Within r2SCAN+rVV10, a film of Al (111) [Fm-3m] on MgF2 (100) [P4_2/mnm] (remark: this method failed a lab check: work of separation) is found to have an ideal work of separation of 0.218 J m-2.